First-principles data

According to r²SCAN, Ta2La2CaN6 in No. 139 has a La 5d electron count per atom (filled states) of 1.3, a VBM-referenced center of mass of the occupied La 5d partial DOS of -3.24 eV, a La 4f electron count per atom (filled states) of 0.2, a VBM-referenced center of mass of the occupied La 4f partial DOS of -2.40 eV, a Ta 5d electron count per atom (filled states) of 2.7 and a VBM-referenced center of mass of the occupied Ta 5d partial DOS of -4.09 eV. According to r2SCAN+rVV10, AgNa5As2 in No. 194 has an Ag 4d electron count per atom (filled states) of 9.8, a VBM-referenced center of mass of the occupied Ag 4d partial DOS of -4.68 eV, an As 4s electron count per atom (filled states) of 1.7, a VBM-referenced center of mass of the occupied As 4s partial DOS of -9.79 eV, an As 4p electron count per atom (filled states) of 4.6 and a VBM-referenced center of mass of the occupied As 4p partial DOS of -1.34 eV. According to r²SCAN, Pd5NiAs4 in No. 12 has a Ni 3d electron count per atom (filled states) of 8.8, a mean energy of the filled nickel 3d states measured from the Fermi level of -2.47 eV, a Pd 4d electron count per atom (filled states) of 9.2, a mean energy of the filled palladium 4d states measured from the Fermi level of -3.24 eV, an As 4s electron count per atom (filled states) of 1.7 and a mean energy of the filled arsenic 4s states measured from the Fermi level of -11.57 eV. At the r²SCAN level, 6H-MgRbH3 shows a Rb 4p electron count per atom (filled states) of 6.0, a VBM-referenced center of mass of the occupied Rb 4p partial DOS of -10.03 eV, a H 1s electron count per atom (filled states) of 1.7 and a VBM-referenced center of mass of the occupied H 1s partial DOS of -1.69 eV. At the r2SCAN+rVV10 level, Ba2Sb4SiS10 in No. 135 shows a S 3p electron count per atom (filled states) of 4.8 and a VBM-referenced center of mass of the occupied S 3p partial DOS of -2.39 eV. At the r²SCAN level, LaCo2GaN in Cmcm shows a Ga 4s electron count per atom (filled states) of 1.2, a mean energy of the filled gallium 4s states measured from the Fermi level of -6.99 eV, a Ga 4p electron count per atom (filled states) of 2.4, a mean energy of the filled gallium 4p states measured from the Fermi level of -2.73 eV, a N 2p electron count per atom (filled states) of 4.0 and a mean energy of the filled nitrogen 2p states measured from the Fermi level of -4.49 eV. At the r²SCAN level, Re4V5 in No. 139 shows a V 3d electron count per atom (filled states) of 3.9, a mean energy of the filled vanadium 3d states measured from the Fermi level of -2.13 eV, a Re 5d electron count per atom (filled states) of 6.0 and a mean energy of the filled rhenium 5d states measured from the Fermi level of -3.33 eV. At the r²SCAN level, CuPd6Ba2P in No. 166 shows a Ba 5p electron count per atom (filled states) of 6.0, a mean energy of the filled barium 5p states measured from the Fermi level of -13.57 eV, a Pd 4d electron count per atom (filled states) of 9.4, a mean energy of the filled palladium 4d states measured from the Fermi level of -2.82 eV, a Cu 3d electron count per atom (filled states) of 9.8 and a mean energy of the filled copper 3d states measured from the Fermi level of -2.66 eV. According to r2SCAN+rVV10, LaYIn2Se4 in P2/m has a La 5d electron count per atom (filled states) of 1.8, a La 4f electron count per atom (filled states) of 0.2, a VBM-referenced center of mass of the occupied La 4f partial DOS of -2.27 eV, an Y 4d electron count per atom (filled states) of 1.7, an In 5s electron count per atom (filled states) of 1.9 and a VBM-referenced center of mass of the occupied In 5s partial DOS of -3.59 eV. At the r²SCAN level, IrRb3H6 in No. 225 shows a Rb 4p electron count per atom (filled states) of 6.0, a VBM-referenced center of mass of the occupied Rb 4p partial DOS of -10.78 eV, an Ir 5d electron count per atom (filled states) of 8.2, a VBM-referenced center of mass of the occupied Ir 5d partial DOS of -0.93 eV, a H 1s electron count per atom (filled states) of 1.3 and a VBM-referenced center of mass of the occupied H 1s partial DOS of -2.30 eV. At the r²SCAN level, Pt4La3As2 in No. 12 shows a La 5d electron count per atom (filled states) of 1.9, a mean energy of the filled lanthanum 5d states measured from the Fermi level of -3.00 eV, a La 4f electron count per atom (filled states) of 0.2, a mean energy of the filled lanthanum 4f states measured from the Fermi level of -2.09 eV, a Pt 5d electron count per atom (filled states) of 9.0 and a mean energy of the filled platinum 5d states measured from the Fermi level of -3.29 eV. According to r²SCAN, Ni2HfMg in No. 123 has a Hf 5d electron count per atom (filled states) of 3.3, a mean energy of the filled hafnium 5d states measured from the Fermi level of -2.87 eV, a Ni 3d electron count per atom (filled states) of 8.9 and a mean energy of the filled nickel 3d states measured from the Fermi level of -2.11 eV. At the r²SCAN level, Cu3Ni2Eu in No. 191 shows a Cu 3d electron count per atom (filled states) of 9.7 and a mean energy of the filled copper 3d states measured from the Fermi level of -3.09 eV. According to r²SCAN, Zn4Pt5Co in No. 123 has a Co 3d electron count per atom (filled states) of 7.6, a mean energy of the filled cobalt 3d states measured from the Fermi level of -2.71 eV, a Pt 5d electron count per atom (filled states) of 9.3, a mean energy of the filled platinum 5d states measured from the Fermi level of -3.43 eV, a Zn 3d electron count per atom (filled states) of 10 and a mean energy of the filled zinc 3d states measured from the Fermi level of -7.40 eV. According to r²SCAN, Ta7Nb5 in Cmmm has a Ta 5d electron count per atom (filled states) of 4.0, a mean energy of the filled tantalum 5d states measured from the Fermi level of -1.70 eV, a Nb 4d electron count per atom (filled states) of 4.3 and a mean energy of the filled niobium 4d states measured from the Fermi level of -1.66 eV. According to r²SCAN, BaBr2O6 in No. 15 has a Ba 5p electron count per atom (filled states) of 6.0, a VBM-referenced center of mass of the occupied Ba 5p partial DOS of -9.70 eV, a Br 4p electron count per atom (filled states) of 2.4, a VBM-referenced center of mass of the occupied Br 4p partial DOS of -5.58 eV, an O 2p electron count per atom (filled states) of 4.8 and a VBM-referenced center of mass of the occupied O 2p partial DOS of -1.84 eV. At the r2SCAN+rVV10 level, Y8Ge3AsTe3 in No. 166 shows an Y 4d electron count per atom (filled states) of 2.0, a Ge 4s electron count per atom (filled states) of 1.4, a mean energy of the filled germanium 4s states measured from the Fermi level of -8.22 eV, a Ge 4p electron count per atom (filled states) of 3.3, a mean energy of the filled germanium 4p states measured from the Fermi level of -1.77 eV and an As 4s electron count per atom (filled states) of 1.5. At the r²SCAN level, Al3Y4Si in No. 44 shows an Y 4d electron count per atom (filled states) of 2.0, a mean energy of the filled yttrium 4d states measured from the Fermi level of -1.56 eV, an Al 3p electron count per atom (filled states) of 2.3, a mean energy of the filled aluminum 3p states measured from the Fermi level of -2.03 eV, a Si 3p electron count per atom (filled states) of 3.1 and a mean energy of the filled silicon 3p states measured from the Fermi level of -2.53 eV. According to r2SCAN+rVV10, C11H11NO5Zn in No. 2 has a C 2p electron count per atom (filled states) of 2.7, a VBM-referenced center of mass of the occupied C 2p partial DOS of -4.86 eV, an O 2p electron count per atom (filled states) of 4.8 and a VBM-referenced center of mass of the occupied O 2p partial DOS of -3.40 eV. At the r2SCAN+rVV10 level, TaBaTlS4 in No. 11 shows a Tl 6s electron count per atom (filled states) of 2.0, a VBM-referenced center of mass of the occupied Tl 6s partial DOS of -3.53 eV, a Tl 6p electron count per atom (filled states) of 0.8, a Ba 5p electron count per atom (filled states) of 6.0, a VBM-referenced center of mass of the occupied Ba 5p partial DOS of -11.77 eV and a Ta 5d electron count per atom (filled states) of 3.7. At the r²SCAN level, AgYSr2S4 in No. 10 shows an Ag 4d electron count per atom (filled states) of 9.9, a VBM-referenced center of mass of the occupied Ag 4d partial DOS of -2.61 eV, an Y 4d electron count per atom (filled states) of 1.7, a S 3p electron count per atom (filled states) of 5.2 and a VBM-referenced center of mass of the occupied S 3p partial DOS of -2.45 eV. At the r²SCAN level, Sn2Cu5S7 in No. 5 shows a Cu 3d electron count per atom (filled states) of 9.7, a mean energy of the filled copper 3d states measured from the Fermi level of -2.10 eV, a Sn 5s electron count per atom (filled states) of 1.3, a mean energy of the filled tin 5s states measured from the Fermi level of -8.80 eV, a Sn 5p electron count per atom (filled states) of 1.9 and a S 3p electron count per atom (filled states) of 4.8. According to r2SCAN+rVV10, Al2Na7Sb5 in No. 11 has an Al 3p electron count per atom (filled states) of 2.0, a Sb 5s electron count per atom (filled states) of 1.6, a VBM-referenced center of mass of the occupied Sb 5s partial DOS of -8.90 eV, a Sb 5p electron count per atom (filled states) of 4.2 and a VBM-referenced center of mass of the occupied Sb 5p partial DOS of -2.00 eV. At the r2SCAN+U level, Np2Sr2O7 in No. 11 shows a Np 6d electron count per atom (filled states) of 1.6, a VBM-referenced center of mass of the occupied Np 6d partial DOS of -4.26 eV, a Np 5f electron count per atom (filled states) of 3.6, a VBM-referenced center of mass of the occupied Np 5f partial DOS of -1.93 eV, an O 2p electron count per atom (filled states) of 4.8 and a VBM-referenced center of mass of the occupied O 2p partial DOS of -3.38 eV. According to r2SCAN+rVV10, MoWTe3Se in No. 156 has a W 5d electron count per atom (filled states) of 5.2, a VBM-referenced center of mass of the occupied W 5d partial DOS of -2.47 eV, a Mo 4d electron count per atom (filled states) of 5.3, a VBM-referenced center of mass of the occupied Mo 4d partial DOS of -2.82 eV, a Te 5s electron count per atom (filled states) of 1.8 and a VBM-referenced center of mass of the occupied Te 5s partial DOS of -11.42 eV. According to r²SCAN, GaEu in No. 12 has a Ga 4p electron count per atom (filled states) of 2.1 and a mean energy of the filled gallium 4p states measured from the Fermi level of -1.77 eV. At the r2SCAN+rVV10 level, PaCuBaSe4 in No. 11 shows a Ba 5p electron count per atom (filled states) of 6.0, a VBM-referenced center of mass of the occupied Ba 5p partial DOS of -13.57 eV, a Cu 3d electron count per atom (filled states) of 9.6, a VBM-referenced center of mass of the occupied Cu 3d partial DOS of -2.63 eV, a Pa 6d electron count per atom (filled states) of 2.7 and a Pa 5f electron count per atom (filled states) of 1.7. According to r²SCAN, PbRbFr2F6 in No. 225 has a Rb 4p electron count per atom (filled states) of 6.0, a VBM-referenced center of mass of the occupied Rb 4p partial DOS of -9.41 eV, a Pb 6s electron count per atom (filled states) of 1.4, a VBM-referenced center of mass of the occupied Pb 6s partial DOS of -5.87 eV, a Pb 6p electron count per atom (filled states) of 0.7 and a VBM-referenced center of mass of the occupied Pb 6p partial DOS of -4.72 eV. At the r2SCAN+U level, PtCu2Ba2O6 in No. 8 shows an O 2p electron count per atom (filled states) of 5.1 and a VBM-referenced center of mass of the occupied O 2p partial DOS of -3.11 eV. According to r²SCAN, Tl4TeO5 in No. 2 has a Tl 6s electron count per atom (filled states) of 1.6, a VBM-referenced center of mass of the occupied Tl 6s partial DOS of -3.70 eV, a Tl 6p electron count per atom (filled states) of 0.8, a VBM-referenced center of mass of the occupied Tl 6p partial DOS of -3.17 eV, a Te 5s electron count per atom (filled states) of 0.7 and a VBM-referenced center of mass of the occupied Te 5s partial DOS of -9.67 eV. At the r2SCAN+U level, Tl3CeBr6 in P21/c shows a Tl 6s electron count per atom (filled states) of 2.0, a VBM-referenced center of mass of the occupied Tl 6s partial DOS of -4.19 eV, a Tl 6p electron count per atom (filled states) of 0.7, a Ce 5d electron count per atom (filled states) of 1.6, a Ce 4f electron count per atom (filled states) of 1.2 and a VBM-referenced center of mass of the occupied Ce 4f partial DOS of -0.12 eV. At the r2SCAN+rVV10 level, CeAg2K3Cl9 in No. 164 shows a K 3p electron count per atom (filled states) of 6.0, a VBM-referenced center of mass of the occupied K 3p partial DOS of -13.43 eV, an Ag 4d electron count per atom (filled states) of 9.8, a VBM-referenced center of mass of the occupied Ag 4d partial DOS of -2.43 eV, a Ce 5d electron count per atom (filled states) of 2.0 and a Ce 4f electron count per atom (filled states) of 1.0.